DFT results

formula	symmetry	system	functional	net spin on all the Sc atoms [electrons]	net spin on all the Si atoms [electrons]
diamond cubic Si	Fd-3m, cubic	Sc<sub>i</sub> defect, S = 1/2 center, net charge +2, symmetry ~C3v	DD-PBE0 on HSE06 geometries	0.29	0.71